Computed values

a single Rh adatom on bare InAs(110)
functional: r2SCAN+rVV10
remark: this method missed its lab check on barriers; the adatom is metastable, as it's lower once it enters or rearranges the surface; it lies within the top layers, so is no ordinary adatom
adatom migration barrier for hopping in the most favourable direction: 0.583 eV
ΔE_hop, second easiest direction: 1.545 eV

rutile O2Sn, oxygen interstitial, global-minimum configuration found for each charge state
functional: hybrid DFT (HSE06)
remark: not checked against measurements
relaxation volume in charge state 0: 6.1 Å³
rate of change of formation energy with (001) in-plane biaxial tensile strain at charge 0: -53 meV/%
strain derivative of the defect formation energy under uniaxial tension along [100], charge state 0: -11 meV/%

N at the Rh/TaN coincidence phase boundary, (111) plane of Rh against the Ta-terminated (0001) plane of WC-type TaN, area per solute 1.00 nm², supercell with 16:13 surface cells, rotation angle 13.9°, in-plane strains in TaN of 1.5% and 1.5%
functional: RPBE
remark: the same calculation in r2SCAN missed its lab check; an idealized interface, with no sites tried inside the TaN; the conductor would break within itself first
Rice-Wang strengthening energy per solute atom (positive = strengthening, negative = embrittling), solute remaining on the TaN surface: -2.40 eV

amorphous Al2O3 with 7.2 OH/nm², reaction O-H* + Ru(EtCp)2 → O-Ru(EtCp)* + EtCpH (Ru(EtCp)2 = bis(ethylcyclopentadienyl)ruthenium) at a full inhibitor layer of (dimethylamino)trimethylsilane (bound by SiMe3(NMe2) + H* → SiC3H9* + C2H7N; 2.7 per nm²), less one molecule per cell,, 1.11 nm² surface unit cell, gas-phase pressure of 10 Pa
functional: transition-state theory on HSE06-D3(BJ)//r2SCAN+rVV10
remark: not checked against measurements; an unconfirmed saddle; one patch of a glass that a learned potential made; the slab has a lower form; with estimated vibrations
kB T² d ln k/dT for the reaction from the adsorbed state at 250 °C: 3.06 eV
log10 of the first-order rate constant for reaction of the adsorbed species, in s⁻¹, at 250 °C: -17.6
log kb (base 10, backward reaction, s⁻¹) at 250 °C: 1.6
log10 of the reaction probability at 250 °C: -26.8

Cl* on Al-terminated Al3Ta(110), 1.4 chlorine atoms per square nanometre, energetically most favourable site
functional: rev-vdW-DF2
perpendicular height of chlorine measured from the outermost atoms of the clean surface: 2.03 Å
shortest d(Cl–Al): 2.40 Å
net charge on chlorine (Bader partitioning): -0.86 e

a regular Si-Si bond near the interface of Si4O5N2 on Si(001), 0.1 Å into the amorphous Si4O5N2 from interface 2, total charge 0, reaction: Si-Si + H2 → Si-H + H-Si
functional: DFT (r2SCAN)
remark: one path at one site in one model; more than one step, with one saddle converged; only H's modes are counted; not checked against measurements
ΔZPE of the forward barrier for H: -0.031 eV
zero-point correction to the forward migration or reaction barrier for ²H: -0.022 eV
ΔZPE of the reverse barrier with hydrogen: -0.147 eV
ZPE correction to the reverse activation energy (D): -0.104 eV
reaction ZPE change, products minus reactants, with ¹H: 0.116 eV
ΔE_ZPE (reaction, D): 0.082 eV

gaseous nPrOH, name: 1-propanol
functional: r2SCAN-D4//ωB97X-D3(BJ)
AIE: 9.44 eV

gas-phase reaction TiI4 + H2S → TiI3(SH) + HI
functional: PBE0-D3(BJ)
remark: not checked against measurements
ΔrH(298 K): 45.4 kJ/mol
entropy of reaction at 298 K and 1 bar: 24 J/(mol K)

gaseous WF4(NEt2), name: (diethylamido)tetrafluorotungsten
functional: ωB97M-V//ωB97X-D3(BJ)
remark: not checked against measurements
electron affinity (adiabatic): 1.50 eV

oxidative attack of peracetic acid on the Si–Ge bond of SiF3–GeH3 (a cluster mimicking SiGe) in aqueous medium, 3 additional explicit water molecules, 1 M etchant, stepwise oxidation
functional: LC-ωPBE-D3(BJ)/SMD//B3LYP-D4
remark: this method missed its lab check; ωB97M-V's barriers for Ge and SiGe are far above those from measured etch rates
Gibbs free energy of activation ΔG‡ at 25 °C for the greatest climb from the reactants or any previously reached minimum: 65.7 kJ/mol
log10 k (Eyring, per bond, k in s⁻¹, 25 °C, 1 M etchant): 1.3

a-InGaZnO (In:Ga:Zn = 1:3:2), O atom (bonded to 1 In and 2 Ga; 3.67 Å from the defect) at interstitial H (charge -1; as a hydroxyl; nearest metals Zn at 2.2 Å, Ga at 2.5 Å, Ga at 2.7 Å, In at 2.8 Å and Ga at 3.0 Å)
functional: DFT (r2SCAN)
remark: not checked against measurements; a learned potential made the glass; it may ionize in a larger cell; metals trap two of the electrons, and in HSE06 such forms are almost never as stable as charge +1; includes a lasting rearrangement of the glass; without the cell's charged background, about 0.2 eV higher per unit of positive charge; with the core hole its sign may differ
O 1s binding energy shift in the initial-state approximation, relative to the O mean in the pristine film: -0.26 eV
O 1s binding energy shift in the initial-state approximation, relative to the same atom without the defect: -0.50 eV

gas-phase reaction Ir(allyl)(CO)3 → Ir(allyl)(CO)2 + CO
functional: CCSD(T)//PBE0-D3(BJ)
remark: not checked against measurements
DH_298 (bond dissociation enthalpy): 61.7 kJ/mol

interstitial hydrogen in amorphous InGaZnO4, -1 charge state, OH with O bonded to Zn (1.93 Å) and In×2 (2.25/2.33 Å), d(H···O) = 2.25 Å to the next O
functional: DFT (r2SCAN)
remark: a learned potential made the glass; this method's wavenumbers just missed their lab check
harmonic wavenumber of the O–H stretching mode: 3609 cm^-1
d_O-H: 0.973 Å
Bader net charge on hydrogen: 0.60 e

the reactant complex of the gas-phase oxidative addition Ru(CO)4 + NH3 → RuH(NH2)(CO)4, singlet
functional: ωB97M-V//ωB97X-D3(BJ)
remark: not checked against measurements
enthalpy change from the free reactants at 298 K: -93.2 kJ/mol

surface reaction cyclo[CCHCHCHCH]* → CHCHCHCHC* over the Al/Rh-terminated (110) plane of RhAl
functional: optB88-vdW//rev-vdW-DF2
remark: not checked against measurements
reaction energy E_rxn, non-interacting separate adsorbates: 0.61 eV

amorphous oxide of Ga and Zn in the atomic ratio 1:2, O atom (bonded to 1 Ga and 2 Zn; to 1 Ga and 3 Zn without the defect; 3.39 Å from the defect) at an O vacancy holding one H (charge -1; as H on metal; the missing O was bonded to 1 Ga and 3 Zn; nearest metals Zn at 1.5 Å, Zn at 1.6 Å, Zn at 1.8 Å, Zn at 2.0 Å and Zn at 3.3 Å)
functional: DFT (r2SCAN)
remark: not checked against measurements; a learned potential made the glass; metals trap two of the electrons, and in HSE06 such forms are almost never as stable as charge +1; without the cell's charged background, about 0.2 eV higher per unit of positive charge; with the core hole its sign may differ
O 1s binding energy shift in the initial-state approximation, relative to the O mean in the pristine film: -0.33 eV
O 1s binding energy shift in the initial-state approximation, relative to the same atom without the defect: -0.56 eV

β-Si3N4 in P63/m, O on N's site, 2c (on the threefold axis) N site, charge -1, no free-carrier scattering, 1e20 defects/cm³, averaged over directions
functional: r2SCAN + T-matrix and Boltzmann transport
remark: this method missed its lab check on dopants that give free carriers; the defect's scattering is probably a little low; this method makes the pure crystal's conductivity far too high; a defect's relative effect may be much too large
decrease in the lattice contribution to the thermal conductivity at 300 K: 45 %

amorphous oxide of Ga and Zn in the atomic ratio 2:1, O vacancy holding one H (charge -1; with two electrons trapped on metals)
functional: DFT (r2SCAN)
remark: not checked against measurements; a learned potential made the glass; without the cell's charged background, about 0.2 eV higher per unit of positive charge; with the core hole its sign may differ; some sites include a lasting rearrangement of the glass; most sites are probably less stable than at charge +1
initial-state O 1s binding energy shift (averaged over O atoms within 4 Å of the defect, relative to the same atoms in the defect-free structure, mean of 6 sites): -0.09 eV
ΔBE(O 1s) (initial state, with defect minus without for the same atoms, mean over O at r ≤ 4 Å from the defect, min over 6 sites): -0.25 eV
highest of 6 per-site averages of the initial-state O 1s XPS binding energy shift for oxygen within 4 Å of the defect, with respect to the same atoms in its absence: 0.19 eV

gas-phase reaction CH3NC(CH3)NCO → CH3NCCH2 + NHCO
functional: RPBE//PBE0-D3(BJ)
remark: not checked against measurements
heat of reaction, ΔH, at 298 K: 87.7 kJ/mol

NbP in I41md, free-standing 0.67 nm thick (100) film, 4 atomic layers
functional: RPBE on rescaled r2SCAN geometries
remark: not checked against measurements
per-atom excess energy E_exc vs. bulk (0 K): 0.712 eV atom⁻¹
surface excess energy based on nominal area at 0 K: 2.35 J/m²

AlB2-type B2Ta
functional: PBEsol + Boltzmann transport with electron-phonon scattering
remark: the same calculation in r2SCAN missed its lab check
a-axis phonon-limited resistivity at 295 K: 9.35 μΩ-cm
ρph along the c axis at 295 K: 9.10 μΩ-cm
resistivity due to phonon scattering at T = 295 K (1/σ_avg, with σ averaged over directions): 9.26 μΩ-cm
λ_mfp at 295 K, from ρλ/ρe-ph: 6.20 nm

bare Al(111) surface, surface Al atom (bonded to 9 Al, and to P of the adsorbate; 0.2 Å above the adsorbate-free surface's top heavy atom) beside intact adsorbed PH3, areal coverage of 0.91 per square nanometer
functional: r2SCAN+rVV10
shortest Al–Al bond length: 2.83 Å
maximum bond distance r_max(Al–Al): 2.93 Å
surface–adsorbate Al–P bond length: 2.52 Å

hydroxylated monoclinic HfO2(-111) surface with 2.3 terminal and 2.3 bridging OH groups per nm², MoO2Cl2 adsorbed, 1.31 nm² of surface per supercell
functional: transition-state theory on rev-vdW-DF2//r2SCAN+rVV10
remark: not checked against measurements
Arrhenius activation energy Ea,des for desorption of the intact molecule, T = 250 °C: 1.78 eV
150 °C rate constant for desorption as the intact molecule, as log10(k/s⁻¹): -2.8
250 °C rate constant for desorption as the intact molecule, as log10(k/s⁻¹): 1.3
350 °C rate constant for desorption as the intact molecule, as log10(k/s⁻¹): 4.0
450 °C rate constant for desorption as the intact molecule, as log10(k/s⁻¹): 6.0

silicon (100) surface (2×1) whose dimers each carry one hydrogen atom and one OH group, with all the groups on the same side of the row, Hf atom (bonded to 4 Cl, and to 2 O of the surface) of intact adsorbed HfCl4, areal coverage of 0.85 per square nanometer
functional: r2SCAN on r2SCAN+rVV10 geometries
remark: less sure, as electrons probably drifted into a level that the hole pulls down
Bader charge of Hf with the core hole (hole charge included): 2.44 e
number of electrons gained by the adsorbate on core-hole formation from Bader analysis, which overestimates the charge transfer: 0.22